At the vdW-DF2 level, N2H4 on the bare tungsten (110) surface (0.88 intact molecules per nm²) shows a shortest bond from adsorbate N to surface W of 2.37 angstrom.